When the H₂O(a) + O(a) → 2 OH(a) step at the rhodium (111) surface is calculated with RPBE//rev-vdW-DF2 (remark: not checked against measurements), the reaction energy at infinite separation of the adsorbed species is 0.53 eV.
We ran RPBE//r2SCAN+rVV10 on the reaction HfCp2Cl2 → Hf(C5H5)2Cl* + Cl* (HfCp2Cl2 = dichlorobis(cyclopentadienyl)hafnium) on clean TiN(100) (1.16 nm² supercell) (remark: not checked against measurements) and found that its ΔEr for forming the adsorbed products from the non-interacting reactants is 1.00 eV.
When the reaction SiHI2* → SiI2* + H* on Si-terminated TiSi(210) (axes b < c < a) is calculated with rev-vdW-DF2 (remark: not checked against measurements; a bond is so stretched that an adsorbate may be little more than its pieces), the reaction energy at infinite separation of the adsorbed species is 0.05 eV.
We ran r2SCAN+rVV10 on the etch step (*O)2TiF2 + HF(g) + H2O(g) → (*O)TiF3 + *OH + H2O(g) (HF breaking the Ti-O back bond, with H2O as the proton's relay; once the site has reacted with 1 HF; Ti in place of the reacting Si atom; the site also has a dative bond to *OH) on (101)-oriented α-cristobalite SiO₂ with 4.9 single surface silanol groups per square nanometer (1.63 nm² surface cell) (remark: not checked against measurements; other bonds change too) and found that its net energy change from separated reactants to separated products at the best site located is -0.59 eV.
We ran HSE06-D3(BJ)//r2SCAN+rVV10 on the reaction O-H* + HfI4 → O-HfI3* + HI at a full inhibitor layer of trimethoxy(propyl)silane (bound by Si(nPr)(OMe)3 + H* → SiC5H13O2* + CH4O; 2.5 per nm²), less one molecule per cell, on OH-terminated amorphous HfO₂ (6.7 OH nm⁻²) (1.19 nm² supercell) (remark: not checked against measurements; one patch of a glass that a learned potential made) and found that its energy of the separated products relative to the separated reactants is -1.21 eV.
When the reaction AlH2(Me-amd)* → AlH2* + Me-amd* on Al/Sc-terminated Al3Sc(111) (Me-amd: N,N'-dimethylacetamidinate) is calculated with RPBE//rev-vdW-DF2 (remark: this method puts whole depositions too far uphill), the reaction energy at infinite separation of the adsorbed species is -0.52 eV.
When the reaction [CHO2]* + MoO2Cl2 → Cl* + [CHO2]MoO2Cl at a full inhibitor layer of HCOOH (bound by HCOOH + NH2* → CHO2* + NH3; 4.3 per nm²), less one molecule per cell, on amorphous Si3N4 with 4.3 NH2 and 4.3 NH per nm² (1.16 nm² cell) is calculated with rev-vdW-DF2//r2SCAN+rVV10 (remark: not checked against measurements; its edge-sharing tetrahedra may be unusually reactive; one patch of a glass that a learned potential made; the separated products may be too high; the slab has a lower form), the energy of the separated products relative to the separated reactants is 0.54 eV.
We ran RPBE//rev-vdW-DF2 on the reaction Ni(dmap)2* → Ni(dmap)* + dmap* on Al/Ni-terminated NiAl(110) (dmap: 1-dimethylamino-2-propoxide) (remark: this method puts whole depositions too far uphill) and found that its reaction energy at infinite separation of the adsorbed species is -1.08 eV.
When the reaction SiH3CH3(g) → SiH2CH3* + H* (dissociative adsorption) at two neighbouring rebonded atoms at a step's foot (bare Si and bare Si) on clean Si(001)-2×1 with rebonded SB steps (4.73 nm² cell) is calculated with HSE06-D3(BJ)//r2SCAN+rVV10 (remark: not checked against measurements; a structure isn't fully relaxed; the steps were kept buckled, though a level form with spins is lower in some methods), the E(product) − E(separated reactants) is -2.58 eV.
When the etch step HBr(g) → Br (on 1 Zn) + H (on 1 O) (HBr splitting its H-Br bond, starting over Zn and O) on clean wurtzite ZnO(101̄0) surface (1.34 nm² surface cell) is calculated with RPBE//r2SCAN+rVV10 (remark: not checked against measurements), the energy change on forming the product from the separated reactants is -1.75 eV and the energy of the same dissociation (from the separated reactants to its lowest product found, which may be bonded otherwise than in the equation) is -1.83 eV.
We ran RPBE//r2SCAN+rVV10 on the reaction Cl(g) + H* → HCl(g) (abstraction by a radical) at a surface Ge atom next to Ge on Si(001)-(2×1):H (2.36 nm² surface cell) (remark: not checked against measurements) and found that its overall reaction energy, from separated reactants to separated products is -1.47 eV, its product-complex energy relative to the separated reactants (products adsorbed, not yet desorbed) is -1.39 eV and its product desorption energy is -0.08 eV.
When the reaction SiF* + H* → HF* + Si* on Si/Ti-terminated Ti5Si3(0001) is calculated with rev-vdW-DF2 (remark: not checked against measurements; the program warned about an electronic state), the reaction energy at infinite separation of the adsorbed species is 2.15 eV.
When the reaction Ru(acac)2(CO)2* → Ru(CH3C(O)CC(CH3)O)(acac)(CO)2* + H* on Al-terminated RuAl(100) (acac: acetylacetonate) is calculated with r2SCAN+rVV10//rev-vdW-DF2 (remark: this method puts whole depositions too far uphill; a bond is so stretched that an adsorbate may be little more than its pieces), the reaction energy at infinite separation of the adsorbed species is -0.77 eV.
When CH₃CO(ads) → CH₃(ads) + CO(ads) on Ru(0001) is calculated with rev-vdW-DF2 (remark: not checked against measurements), the reaction energy at infinite separation of the adsorbed species is -0.68 eV.
When the etch step *ReO + *O → ReO2(g) (the Re is an adatom, and takes O from the terrace) on Re(0001) with 1.0 O per nm² on its terrace (1.05 nm² cell) is calculated with rev-vdW-DF2//r2SCAN+rVV10 (remark: not checked against measurements; the open-shell product is less sure), the reaction energy including product desorption is 5.61 eV, the E_des of the gaseous product is 5.31 eV and the energy to desorb the gaseous product from its lowest-energy adsorbed form found is 5.81 eV.
We ran rev-vdW-DF2 on CH₃CH₂C_ads → CH₃CHC_ads + H_ads on silicon-terminated TiSi₂(111) with the C54 structure (remark: not checked against measurements) and found that its reaction energy at infinite separation of the adsorbed species is 0.14 eV.